crystal & space group & system & theory & remark & result \\
\hline
Ru in place of one Cu atom 1.8 Å below the Cu(100) surface & - & - & r2SCAN+rVV10 on rescaled rev-vdW-DF2 geometries & the same calculation in rev-vdW-DF2 missed its lab check on pure metals & substitution energy of Ru for Cu relative to bulk Ru and bulk Cu 1.07 eV; E$_{segr}$ from a like site at 5.4 Å depth to this site (negative if exothermic) 0.08 eV \\
a-GaZnO (Ga:Zn = 5:1) & - & O atom (bonded to 3 Ga and 1 Zn; to 2 Ga and 1 Zn without the defect; 3.55 Å from the defect) at interstitial H (charge -1; as a hydroxyl; nearest metals Ga at 2.3 Å, Ga at 2.4 Å, Ga at 2.4 Å, Ga at 2.9 Å and Ga at 3.0 Å) & r2SCAN & such values missed their lab check; a learned potential made the glass; metals trap two of the electrons, and in HSE06 such forms are almost never as stable as charge +1 & C_Q(¹⁷O) 2.25 MHz; electric-field-gradient (EFG) asymmetry η 0.52 \\
Si–N bond scission in Si(CH$_{3}$)(NH$_{2}$)$_{2}$-NHSiH$_{3}$, a molecular model of SiCN, via acidic hydrolysis with H$_{3}$O⁺ in water & - & 3 further explicit waters, etchant at 1 mol/L, associative path & ωB97M-V/C-PCM//B3LYP-D4 & this method missed its lab check & Gibbs free energy of the fourth transition state (Si-N bond cleavage) relative to the separated reactants at 25 °C -40.7 kJ mol⁻¹; relative free energy of the product complex (PC) at 25 °C, with the sum of the isolated reactants set to zero -107.1 kJ mol⁻¹ \\
M-phase (P21/c) ZrO$_{2}$ (100) film with 6 layers of metal ions and vacuum on both sides & - & at -3% biaxial strain, bare & r2SCAN+rVV10 & not checked against measurements; the k-mesh can miss a band edge & bulk-referenced electron affinity (average of the two surfaces) 3.28 eV \\
RhSi & #62 & random substitution of rhodium by silicon, 3.0 per 100 lattice sites, or 6% of the Rh sites, atoms at rest, averaged over directions & LDA + Kubo-Greenwood on PBEsol geometries & not checked against measurements; may be somewhat high, as the method gives the perfect crystal a resistivity too; the host has few or slow carriers, so it may be off severalfold; a cell changed shape, which a film might not allow & residual resistivity ρ$_{0}$ 120 μΩ cm; ratio of residual resistivity ρ$_{0}$ to defect content 40 μΩ cm per % of sites \\
a-WO$_{3}$ surface (4.1 OH nm⁻²) representing the native oxide of tungsten & - & reaction [C4H10O3P]* + Ru(tmm)(CO)3 → [C4H10O3P]Ru(tmm)(CO)2* + CO (Ru(tmm)(CO)3 = tricarbonyl(trimethylenemethane)ruthenium) at a full inhibitor layer of butylphosphonic acid (bound by BuPO3H2 + OH* → PC4H10O3* + H2O; 1.4 per nm²), 1.46 nm² cell, gas at 10 Pa & transition-state theory on optB88-vdW//r2SCAN+rVV10 & not checked against measurements; from a constrained structure, not a true saddle; its electronic state is in doubt; may be too low, as electrons probably enter the slab's coarsely sampled conduction band; one patch of a glass that a learned potential made; with estimated vibrations & base-10 logarithm of the unimolecular rate constant from the adsorbed state in s⁻¹ at 250 °C -6.8 \\
the aqueous cleavage of the Si-O bond of Si(OSiH3)2F-OSiH3 (a cluster model of SiO2) by water (helped by H2PO4⁻) & - & 3 further explicit waters, etchant at 1 mol/L, associative path & r2SCAN-D4/SMD//B3LYP-D4 & this method missed its lab check & Gibbs free energy of the fourth transition state (Si-O bond cleavage) relative to the separated reactants at 25 °C 51.5 kJ mol⁻¹; relative free energy of the product complex (PC) at 25 °C, with the sum of the isolated reactants set to zero 25.3 kJ mol⁻¹ \\
a free-standing (100) film of 8 cation layers cut from tetragonal (P42/nmc) Hf0.5Zr0.5O2 & - & indexed on a 3.6 × 3.6 × 5.2 Å cell, Hf and Zr in alternate planes, with 3 H2O taken up on each face per 37 Å² cell & r2SCAN on r2SCAN+rVV10 geometries & not checked against measurements; it may have no barrier to the lower form; some molecules are loosely bound and turn easily; sensitive to the arrangement of H; only metastable & magnitude of the vacuum potential step across the slab 0.01 eV \\
amorphous SiO2 with 4.1 OH per nm² & - & reaction O-H* + Ru(EtCp)2 → O-Ru(EtCp)* + EtCpH (Ru(EtCp)2 = bis(ethylcyclopentadienyl)ruthenium) at a full inhibitor layer of (diethylamino)trimethylsilane (bound by SiMe3(NEt2) + H* → SiC3H9* + C4H11N; 2.8 per nm²), less one molecule per cell,, 1.45 nm² cell & ωB97M-V//r2SCAN+rVV10 & not checked against measurements; one patch of a glass that a learned potential made; the slab has a lower form & transition-state energy referenced to the reactants at infinite separation 1.73 eV; activation barrier relative to the adsorbed state 2.67 eV; reaction energy from the separated reactants to the adsorbed products 0.88 eV; energy of the separated products relative to the separated reactants 2.01 eV \\
Al & #225 & (111) cleavage with V replacing Al atoms at the fracture plane, 3.63 V per nm² or 1 per 4 primitive cells of the plane, neutral cell, cut between atomic planes 2.30 Å apart & r2SCAN & - & tensile stress across the cleavage plane when rigidly opened by 0.25 Å 12.0 GPa; tensile stress across the cleavage plane when rigidly opened by 0.45 Å 15.1 GPa; tensile stress across the cleavage plane when rigidly opened by 0.51 Å 15.2 GPa; tensile stress across the cleavage plane when rigidly opened by 0.65 Å 14.6 GPa; tensile stress across the cleavage plane when rigidly opened by 0.9 Å 11.9 GPa; tensile stress across the cleavage plane when rigidly opened by 1.4 Å 6.84 GPa \\
Sc-doped m-ZrO$_{2}$ (P21/c), 6.25 cat% Sc, with 1.56% compensating O vacancies & - & clamped to the polar phase's (111) plane at +1% biaxial strain, in its own lowest orientation, one quasi-random Zr30Sc2O63 cell & r2SCAN+rVV10 & - & Z*(Sc), mean 3.92 e; Z*(Zr), mean 5.29 e; Z*(O), mean -2.65 e \\
free-standing (001) slab of polar orthorhombic (Pca21) HfO$_{2}$ with 6 cation layers & - & polar axis c, 1×2 cell, with 2 × (OH⁻ added on the positive face and H⁺ added on the negative face), doped with 2 Dy for Hf and 1 O vacancy per 52 Å² cell, dopants in the outermost cation layer at the polarization's negative face & one-shot HSE06 on r2SCAN+rVV10 orbitals and geometries & not checked against measurements & solution energy (taking up bixbyite Dy2O3 and giving off monoclinic HfO2) -0.447 eV per Dy \\